Calculated properties

Q: What does LAK ΔSCF on r²SCAN geometries give for a Zn atom (neighbours O at 1.92, 2.06 and 2.19 Å; H at 1.65 Å; nearest metal Ga at 2.68 Å; 1.65 Å from the defect) at an O vacancy with one H 2.8 Å away (charge -1; as H on metal; the missing O was bonded to 2 Ga and 1 Zn; the metals nearest to the vacant site are Ga at 1.5 Å, Zn at 1.9 Å, Ga at 2.1 Å, Zn at 3.3 Å and Ga at 3.4 Å) in amorphous Ga-Zn mixed oxide with a molar Ga-to-Zn ratio of 1:1 (remark: not checked against measurements; a learned potential made the glass; metals trap two of the electrons; without the cell's charged background, about 0.2 eV higher per unit of positive charge)?
A: The XPS chemical shift ΔEb of the Zn 2p level relative to its mean in the defect-free film is 0.32 eV.

Task: estimate the r²SCAN ΔSCF result for a Zn atom (neighbours O at 1.90, 1.92, 2.00 and 2.19 Å; nearest metal Ga at 3.06 Å; 2.63 Å from the defect) at interstitial H (charge +1; as a hydroxyl; nearest metals Zn at 2.4 Å, Ga at 2.5 Å, Zn at 2.6 Å, Ga at 2.6 Å and Zn at 2.8 Å) in amorphous Ga-Zn mixed oxide with a molar Ga-to-Zn ratio of 1:5 (remark: not checked against measurements; a learned potential made the glass; without the cell's charged background, about 0.2 eV higher per unit of positive charge).
Answer: XPS chemical shift ΔEb of the Zn 2p level relative to its mean in the defect-free film 0.48 eV

Q: What does HSE06 ΔSCF on r²SCAN geometries give for a Zn atom (with a share of the trapped electrons; neighbours O at 1.98, 2.04 and 2.09 Å; nearest metal Ga at 2.35 Å; 1.25 Å from the defect) at an O vacancy with one H 4.1 Å away (charge -1; as H on metal; the missing O was bonded to 2 Ga and 1 Zn; the metals nearest to the vacant site are Zn at 1.3 Å, Ga at 1.4 Å, Ga at 2.5 Å, Ga at 3.3 Å and Ga at 3.7 Å) in amorphous Ga-Zn mixed oxide with a molar Ga-to-Zn ratio of 2:1 (remark: not checked against measurements; a learned potential made the glass; metals trap two of the electrons; includes a lasting rearrangement of the glass; without the cell's charged background, about 0.2 eV higher per unit of positive charge)?
A: The XPS chemical shift ΔEb of the Zn 2p level relative to its mean in the defect-free film is -0.77 eV.

Task: estimate the LAK ΔSCF on r²SCAN geometries result for a Zn atom (neighbours O at 1.87, 1.91 and 1.93 Å; nearest metal Zn at 2.79 Å; 2.8 Å from the defect) at an O vacancy (charge +2; the missing O was bonded to 4 Zn; nearest metals Zn at 2.0 Å, Zn at 2.4 Å, Zn at 2.8 Å, Zn at 2.8 Å and Zn at 3.1 Å) in amorphous In-Zn mixed oxide with a molar In-to-Zn ratio of 1:2 (remark: not checked against measurements; a learned potential made the glass; includes a lasting rearrangement of the glass; without the cell's charged background, about 0.2 eV higher per unit of positive charge).
Answer: XPS chemical shift ΔEb of the Zn 2p level relative to its mean in the defect-free film 0.95 eV

Task: estimate the r²SCAN ΔSCF result for a Zn atom (with a share of the trapped electrons; neighbours O at 1.95, 2.00 and 2.07 Å; nearest metal Ga at 2.41 Å; 4.01 Å from the defect) at interstitial H (charge -1; as a hydroxyl; nearest metals Zn at 2.2 Å, Zn at 2.4 Å, Zn at 2.4 Å, Zn at 2.5 Å and Zn at 2.6 Å) in amorphous Ga-Zn oxide (Ga:Zn = 1:2) (remark: not checked against measurements; a learned potential made the glass; metals trap two of the electrons, and in HSE06 such forms are almost never as stable as charge +1; includes a lasting rearrangement of the glass; without the cell's charged background, about 0.2 eV higher per unit of positive charge).
Answer: XPS chemical shift ΔEb of the Zn 2p level relative to its mean in the defect-free film -0.36 eV

Q: What does LAK ΔSCF on r²SCAN geometries give for a Zn atom (with a share of the trapped electrons; neighbours O at 1.92, 2.01 and 2.01 Å; nearest metal In at 2.52 Å; 1.91 Å from the defect) at an O vacancy with one H 3.5 Å away (charge -1; as H on metal; the missing O was bonded to 1 In and 3 Zn; the metals nearest to the vacant site are In at 1.6 Å, Zn at 1.9 Å, Zn at 2.6 Å, Zn at 2.6 Å and Zn at 3.0 Å) in amorphous In-Zn mixed oxide with a molar In-to-Zn ratio of 1:5 (remark: not checked against measurements; a learned potential made the glass; metals trap two of the electrons, and in HSE06 such forms are almost never as stable as charge +1; includes a lasting rearrangement of the glass; without the cell's charged background, about 0.2 eV higher per unit of positive charge)?
A: The XPS chemical shift ΔEb of the Zn 2p level relative to its mean in the defect-free film is 0.36 eV.

Q: What does r²SCAN ΔSCF give for a Zn atom (neighbours O at 1.93, 1.95, 2.02 and 2.02 Å; nearest metal Zn at 2.77 Å) in amorphous 1:3:6 indium-gallium-zinc oxide (defect-free, melt-quenched sample 7) (remark: not checked against measurements; a learned potential made the glass)?
A: The XPS chemical shift ΔEb of the Zn 2p level relative to its mean in the defect-free film is 0.15 eV.

Task: estimate the r²SCAN ΔSCF result for a Zn atom (with a share of the trapped electrons; neighbours O at 2.01, 2.02 and 2.03 Å; nearest metal Zn at 2.59 Å; 4.01 Å from the defect) at interstitial H (charge -1; as a hydroxyl; nearest metals Zn at 2.3 Å, Zn at 2.5 Å, Zn at 2.5 Å, Zn at 2.6 Å and Ga at 2.9 Å) in amorphous 1:1:4 indium-gallium-zinc oxide (remark: not checked against measurements; a learned potential made the glass; it may ionize in a larger cell; metals trap two of the electrons, and in HSE06 such forms are almost never as stable as charge +1; includes a lasting rearrangement of the glass; without the cell's charged background, about 0.2 eV higher per unit of positive charge).
Answer: XPS chemical shift ΔEb of the Zn 2p level relative to its mean in the defect-free film -0.10 eV

Task: estimate the HSE06 ΔSCF on r²SCAN geometries result for a Zn atom (with a share of the trapped electrons; neighbours O at 1.94, 2.08 and 2.11 Å; nearest metal Zn at 2.45 Å; 2.38 Å from the defect) at interstitial H (charge -1; as a hydroxyl; nearest metals Zn at 2.4 Å, Zn at 2.4 Å, Zn at 2.7 Å, Zn at 2.8 Å and Zn at 2.9 Å) in amorphous In-Zn oxide (In:Zn = 1:3) (remark: not checked against measurements; a learned potential made the glass; it may ionize in a larger cell; metals trap two of the electrons, and in HSE06 such forms are almost never as stable as charge +1; includes a lasting rearrangement of the glass; without the cell's charged background, about 0.2 eV higher per unit of positive charge).
Answer: XPS chemical shift ΔEb of the Zn 2p level relative to its mean in the defect-free film -0.25 eV

Q: What does LAK ΔSCF on r²SCAN geometries give for a Zn atom (with a share of the trapped electrons; neighbours O at 1.97, 1.98 and 2.06 Å; nearest metal In at 2.60 Å; 1.74 Å from the defect) at an O vacancy (charge 0; the missing O was bonded to 1 In and 2 Zn; nearest metals In at 1.3 Å, Zn at 1.7 Å, Zn at 2.7 Å, Zn at 2.8 Å and Zn at 3.2 Å) in amorphous In-Ga-Zn oxide (In:Ga:Zn = 5:1:6) (remark: not checked against measurements; a learned potential made the glass; includes a lasting rearrangement of the glass)?
A: The XPS chemical shift ΔEb of the Zn 2p level relative to its mean in the defect-free film is 0.11 eV.

Task: estimate the r²SCAN ΔSCF on HSE06 geometries result for a Zn atom (bonded to 3 O at 1.89 to 2.01 Å and 1 N at 1.96 Å; bonded to the added N; 1.4 Å into the amorphous In3GaZn2O8 from the interface) at an O vacancy with added NH (charge 0; 0.1 Å into the amorphous In3GaZn2O8 from the interface) in a stack of a-HfO₂/a-In₃GaZn₂O₈ stack (remark: atoms' shifts narrowly missed their lab check; one small model of the interface; a lower structure may be missing).
Answer: Zn 2p binding energy shift with respect to the same atom without the defect -0.19 eV

Task: estimate the LAK ΔSCF on r²SCAN geometries result for a Zn atom (neighbours O at 1.94, 1.95 and 2.01 Å; H at 1.66 Å; nearest metal In at 2.94 Å; 1.66 Å from the defect) at an O vacancy with one H 4.4 Å away (charge -1; as H on metal; the missing O was bonded to 2 In and 2 Zn; the metals nearest to the vacant site are In at 1.8 Å, In at 2.0 Å, Zn at 2.2 Å, Zn at 3.2 Å and In at 3.5 Å) in amorphous In-Zn mixed oxide with a molar In-to-Zn ratio of 2:1 (remark: not checked against measurements; a learned potential made the glass; the structure isn't a minimum in HSE06; it may ionize in a larger cell; metals trap two of the electrons, and in HSE06 such forms are almost never as stable as charge +1; without the cell's charged background, about 0.2 eV higher per unit of positive charge).
Answer: XPS chemical shift ΔEb of the Zn 2p level relative to its mean in the defect-free film -0.07 eV

Task: estimate the r²SCAN ΔSCF result for the nearest metal to an H on metal at an O vacancy holding one H (charge -1; with two electrons trapped on metals) in amorphous InGaZnO₄ (remark: not checked against measurements; a learned potential made the glass; without the cell's charged background, about 0.2 eV higher per unit of positive charge; some sites may ionize in a larger cell; some sites include a lasting rearrangement of the glass; most sites are probably less stable than at charge +1).
Answer: ΔEB(Zn 2p) relative to the Zn average in the defect-free film (mean of 24 sites where the atom is Zn) 0.03 eV, lowest shift in Zn 2p core-electron binding energy (ΔCEBE) among 24 zinc sites, measured from the zinc mean in the defect-free film -0.51 eV, Zn 2p core-level binding energy shift relative to the Zn average in the defect-free film (maximum over 24 sites where the atom is Zn) 0.53 eV, Zn 2p core-level shift (CLS) from the mean Zn 2p binding energy of the defect-free film, averaged over the 16 sites with 3 O and 1 H nearest neighbours 0.10 eV and Zn 2p core-level shift (CLS) from the mean Zn 2p binding energy of the defect-free film, averaged over the 7 sites with 4 O and 1 H nearest neighbours -0.12 eV